We ran r2SCAN on CaNi₄O₆ (Cmcm) and found that its ρ_calc is 5.76 g/cm^3, its energy relative to competing phases is 44 meV per atom, its E_coh is 4.92 eV atom⁻¹ and its electronic DOS g(EF) is 0.27 per eV per atom. We ran PBEsol on Y7In3N2 (Cmmm) and found that its ρ_calc is 6.14 g/cm^3, its energy relative to competing phases is 38 meV per atom and its electronic DOS g(EF) is 0.46 per eV per atom. When Ba₂Ni₂Cu (R3̄m) is calculated with r2SCAN+rVV10, the ρ_calc is 5.46 g/cm^3, the energy relative to competing phases is 3 meV per atom, the E_coh is 3.68 eV atom⁻¹ and the electronic DOS g(EF) is 0.63 per eV per atom. When Lu₂Se₃ (Fddd) is calculated with r2SCAN, the ρ_calc is 7.21 g/cm^3, the energy relative to competing phases is -152 meV per atom and the E_coh is 5.34 eV atom⁻¹. We ran r2SCAN on Ca3Cu4Zn4 (I-43m) and found that its ρ_calc is 5.07 g/cm^3, its energy relative to competing phases is 26 meV per atom, its E_coh is 2.72 eV atom⁻¹ and its electronic DOS g(EF) is 0.37 per eV per atom. When tetragonal TlInSe2 (I4/mcm) is calculated with r2SCAN+rVV10, the ρ_calc is 7.11 g/cm^3, the energy relative to competing phases is -41 meV per atom and the E_coh is 3.27 eV atom⁻¹. When it is measured, the density is 7.18 g/cm³ (tetragonal, single crystal, 293 K). When Dy₆In₂C (Fm3̄m) is calculated with r2SCAN, the ρ_calc is 8.72 g/cm^3, the energy relative to competing phases is 1 meV per atom and the electronic DOS g(EF) is 0.83 per eV per atom. When ordered Mg₀.₈Zn₀.₂O (I4/m) is calculated with r2SCAN, the ρ_calc is 4.32 g/cm^3, the energy relative to competing phases is 17 meV per atom and the E_coh is 4.94 eV atom⁻¹.